HfOS in P213, (210) surface, ending in O over OS
functional: r²SCAN
position of filled surface states above the valence band edge: 0.43 eV
mean tensile surface stress (τ11 + τ22)/2: 1.8 N/m

hexagonal ZnTe(10-11) in P6_422, terminated by a half layer of Zn, with Zn and Te beneath
functional: r²SCAN+rVV10
position of filled surface states above the valence band edge: 0.13 eV
mean tensile surface stress (τ11 + τ22)/2: 0.1 N/m

monoclinic Ti3V2O9(100) in C2/c, O-terminated, with Ti beneath
functional: r²SCAN+U
position of filled surface states above the valence band edge: 0.28 eV
mean tensile surface stress (τ11 + τ22)/2: 2.4 N/m

orthorhombic BaLaAgTe3(011) in Cmcm, Ag-terminated, with Te beneath
functional: r²SCAN+rVV10
position of filled surface states above the valence band edge: 0.32 eV
mean tensile surface stress (τ11 + τ22)/2: 0.7 N/m

LiNbO3-type ZnTiO3(11-20), terminated by 2 O, with O beneath
functional: r²SCAN
position of filled surface states above the valence band edge: 0.32 eV
depth of empty surface states below the conduction band minimum: 0.13 eV
mean tensile surface stress (τ11 + τ22)/2: 0.8 N/m

monoclinic CePO4(001) in P2_1/c, O-terminated, with 2 O beneath
functional: r²SCAN+U
position of filled surface states above the valence band edge: 0.10 eV
mean tensile surface stress (τ11 + τ22)/2: 1.9 N/m

CsSO3F in P21/c, (100) surface, ending in O over O and CsS
functional: r²SCAN
position of filled surface states above the valence band edge: 0.12 eV
mean tensile surface stress (τ11 + τ22)/2: 0.2 N/m

MgNb2O6 in Pbcn, (110) surface, ending in O over O and MgNb
functional: r²SCAN
position of filled surface states above the valence band edge: 0.29 eV
mean tensile surface stress (τ11 + τ22)/2: -0.8 N/m

Ba3MgSb2O9 in P63/mmc, (10-10) surface, ending in half a plane of Ba2Mg2 over O
functional: r²SCAN
position of filled surface states above the valence band edge: 0.29 eV
depth of empty surface states below the conduction band minimum: 0.43 eV
mean tensile surface stress (τ11 + τ22)/2: -0.6 N/m

alpha-BaZr(PO4)2(101), O-terminated, with O and 2 O beneath
functional: r²SCAN
position of filled surface states above the valence band edge: 0.76 eV
mean tensile surface stress (τ11 + τ22)/2: 1.9 N/m

monoclinic Sr2FeTaO6(010) in P2_1/c, terminated by a half layer of O, with a half layer of O and Sr2FeTaO2 beneath
functional: r²SCAN+U
position of filled surface states above the valence band edge: 0.49 eV
depth of empty surface states below the conduction band minimum: 0.13 eV
mean tensile surface stress (τ11 + τ22)/2: 0.2 N/m

rhombohedral Ba2Zr7O16(10-11) in R-3, Zr-terminated, with O beneath
functional: r²SCAN
position of filled surface states above the valence band edge: 0.24 eV
depth of empty surface states below the conduction band minimum: 0.77 eV
mean tensile surface stress (τ11 + τ22)/2: -0.2 N/m

thortveitite-type In2Ge2O7 in C2/m, (111) surface, ending in O over InO
functional: r²SCAN
position of filled surface states above the valence band edge: 0.71 eV
mean tensile surface stress (τ11 + τ22)/2: 0.1 N/m

orthorhombic LaAuO3(100) in Pbcm, LaO2-terminated, with O beneath
functional: r²SCAN
position of filled surface states above the valence band edge: 0.29 eV
depth of empty surface states below the conduction band minimum: 0.21 eV
mean tensile surface stress (τ11 + τ22)/2: 0.0 N/m

K3NbS4 in Pnma, (011) surface, ending in S over S
functional: r²SCAN+rVV10
position of filled surface states above the valence band edge: 0.28 eV
mean tensile surface stress (τ11 + τ22)/2: 0.2 N/m

GeSiS4 in I-4, (001) surface, ending in half a plane of Ge over 2 S
functional: r²SCAN
position of filled surface states above the valence band edge: 0.60 eV
mean tensile surface stress (τ11 + τ22)/2: 0.7 N/m

tetragonal Ba4Sn3O10(100) in I4/mmm, Ba4Sn3O10-terminated, with Ba4Sn3O10 beneath
functional: r²SCAN
position of filled surface states above the valence band edge: 0.54 eV
depth of empty surface states below the conduction band minimum: 0.46 eV
mean tensile surface stress (τ11 + τ22)/2: 1.8 N/m

In2SeS2 in I41md, (100) surface, ending in half a plane of S over In
functional: r²SCAN+rVV10
position of filled surface states above the valence band edge: 0.33 eV
mean tensile surface stress (τ11 + τ22)/2: -0.1 N/m

orthorhombic Na2TiCl4(110) in Pbam, Na-terminated, with Cl beneath
functional: r²SCAN+U
position of filled surface states above the valence band edge: 0.34 eV
mean tensile surface stress (τ11 + τ22)/2: -0.3 N/m

Na2PdCl4 in P4/ncc, (001) surface, ending in PdCl4 over 4 Na
functional: r²SCAN
position of filled surface states above the valence band edge: 0.19 eV
mean tensile surface stress (τ11 + τ22)/2: 0.1 N/m

NbVF6 in P-1, (110) surface, ending in F over F and F
functional: r²SCAN+U
position of filled surface states above the valence band edge: 0.12 eV
mean tensile surface stress (τ11 + τ22)/2: 0.0 N/m

monoclinic TaNbO5(30-2) in P2_1/c, terminated by a half layer of O, with a half layer of O and NbO beneath
functional: r²SCAN
position of filled surface states above the valence band edge: 0.71 eV
depth of empty surface states below the conduction band minimum: 0.11 eV
mean tensile surface stress (τ11 + τ22)/2: 0.7 N/m

AsPO5 in P212121, (010) surface, ending in O over O and As
functional: r²SCAN
position of filled surface states above the valence band edge: 0.62 eV
mean tensile surface stress (τ11 + τ22)/2: -0.4 N/m

rhombohedral Zn2In2O5(11-20) in R3m, Zn2In2O5-terminated, with Zn2In2O5 beneath
functional: r²SCAN
position of filled surface states above the valence band edge: 0.18 eV
mean tensile surface stress (τ11 + τ22)/2: 1.2 N/m